{"compound": "Br|Ge1Si1|H at −1% strain with 23.5×10¹² electrons per cm²", "method": "r²SCAN", "Stark shift ΔEg [meV]": 78, "gate voltage Vg [V]": 1.64, "capacitance-equivalent thickness (CET) [nm]": 1.43}